HSE06 predicts that CdAg2SiSeTe3 in P1 (P1 ordering, 42% unlike pairs) has a formation energy of -0.3 eV/atom.
r2SCAN predicts that Al4Ag3LiBa2 in P-4m2 (fixed Ba2LiAg3Sn4 cell) has a density of states within about 0.2 eV of the Fermi level of 0.705 states/eV per atom.
r2SCAN predicts that Np in P4/nmm (+1% biaxial strain in the (001) plane) (remark: without LO-TO splitting) has a highest zone-center phonon of 140 cm-1.
SG4 gives AlGaSSe2 in Pmm2 a formation energy of -0.7 eV/atom.
TASK gives GaFe3 in Immm a magnetic moment of 2.0 μB/atom.
HSE06 gives Zr2Ti2Si3GeTe4 in Cc (remark: doubtful: it includes the strain energy of another functional's geometry) an energy relative to the Fmm2 order of 5.208 meV/atom.
PBEsol+DMFT gives Pb4Mn in Fmmm (+2% biaxial strain parallel to (001)) (remark: not the ground state) a largest lasting moment of a d shell in the paramagnet of 3.582 μB and a largest instantaneous moment of a d shell of 3.708 μB.
r2SCAN gives Al5InP2As4 in P3m1 (-1% biaxial strain parallel to (0001)) a volume of 23 Å³/atom.
r2SCAN predicts that Al3Ga2InSb6 in R3 has a volume of 30 Å³/atom.
LDA gives In2Y7Se3 in C2/m (+1.5% biaxial strain parallel to (001)) (remark: doubtful: the average over energy may be far from the value at the Fermi level itself, and can even change the other way) a density of states within about 0.4 eV of the Fermi level of 0.887 states/eV per atom.
LDA gives VTi2S2Se4 in P3m1 (remark: doubtful: it includes the strain energy of another functional's geometry) a formation energy of -1.0 eV/atom.
PBEsol gives Mn7Ga2O6 in C2/m a magnetic moment of 1.5 μB/atom.
HISS predicts that rhombohedral FeBiO3 ((11-20)-plane biaxial strain: +2%, cell clamped out of plane) (remark: doubtful: the k-points may have missed a band edge, or a crossing of bands) has a calculated band gap of 4.4 eV.
HSE03+SOC predicts that CuBaSO in Pmmm ([001] axis strained uniaxially by +1.5%) has a volume of 20 Å³/atom.
r2SCAN gives Mo2NbSiC4 in P3m1 (P3m1 ordering, 40% unlike pairs) a density of states within about 0.4 eV of the Fermi level of 0.541 states/eV per atom and an energy relative to the P3m1 order with 20% unlike pairs of 22.14 meV/atom.
PBEsol gives WCs2O3 in P-62c an electron effective mass of 1.97 m_e.
PBEsol predicts that β-CrPO4 in Cmcm (FM ordering) has a formation energy of -2.2 eV/atom.
r2SCAN+rVV10 gives Cr6AlP in Pm-3 a density of states within about 0.2 eV of the Fermi level of 0.614 states/eV per atom.
PBEsol gives Pt2CoCr in P4/mmm ((001)-plane biaxial strain: +4.5%, cell clamped out of plane) (remark: doubtful) a density of states within about 0.2 eV of the Fermi level of 1.221 states/eV per atom, a mean Fermi velocity of 2.342 10⁵ m/s, a spin polarisation near the Fermi level of 92.19 %, a largest spin moment on one atom of 2.888 μB, an energy relative to the unstrained cell of 78.36 meV/atom and a mean in-plane stress, positive in tension of 18.39 GPa.
r2SCAN predicts that SnNiAg2 in P4/nmm has a density of states within about 0.2 eV of the Fermi level of 0.425 states/eV per atom, a shear modulus (Hill average) of 27.49 GPa, a Young's modulus (Hill average) of 75.91 GPa, an elastic constant C11 of 152.8 GPa, an elastic constant C12 of 74.25 GPa and an elastic constant C13 of 98.53 GPa.
GW (G0W0@PBEsol) gives ordered MgZr0.5Ti0.5O3 in R3 (+2.4% biaxial strain parallel to (11-20)) a calculated smallest direct gap of 5.741 eV.
HSE06 gives PdLaSi2 in Cmcm (remark: doubtful: the k-mesh, or the interpolation on it, may be too coarse) a density of states within about 0.2 eV of the Fermi level of 0.335 states/eV per atom.
optB88-vdW gives Ir5Nb2Ta2 in Immm a density of states within about 0.2 eV of the Fermi level of 0.591 states/eV per atom.
OFR2 gives C12H18Cd2Cl4N6Te2 in P-1 a hole mass (harmonic mean over directions) of 1.652 m_e.